Simulation summary

| formula | symmetry | system | theory | remark | result |
|---|---|---|---|---|---|
| HfNbS2Te2 | Cm | - | r²SCAN+D3(BJ) | doubtful: the average over energy may be far from the value at the Fermi level itself, and can even change the other way | N(E) within ~0.4 eV of E_F 0.457 states/eV per atom |
| Ag7Al (100) surface | I4/mmm | 4.0 Å thin film | EAM (force field) | - | surface energy per unit area 1.02 J/m^2 |
| VMo2CrN4 | P-6m2 | - | MACE-MPA-0 (machine-learned potential) | - | G_H 183.4 GPa; Hill-averaged Young's modulus 474.1 GPa; elastic tensor component C11 623.8 GPa; elastic tensor component C12 270.9 GPa; elastic tensor component C13 229.7 GPa; elastic tensor component C33 728.2 GPa |
| HfTi2C (100) surface | Cmmm | 11.4 Å thin film | PET-MAD-S 1.6 (machine-learned potential) | - | surface energy per unit area 2.11 J/m^2 |
| FeSeO4 | Pmn21 | (100) surface, 11.9 Å film | HSE06 | not the ground state | computed E_g 3.00 eV |
| WMo2Ru5 | Fmm2 | neutral molybdenum-on-tungsten antisite, 32-atom simulation cell | PBEsol | - | N(E) within ~0.4 eV of E_F 0.862 states/eV per atom |
| RuCuZn2 | R-3m | - | HSEsol | - | computed E_g 0.00 eV |
| SrBiSe2F | P4/nmm | sheet, 2L | MS-PBEl | - | electron affinity 4.69 eV |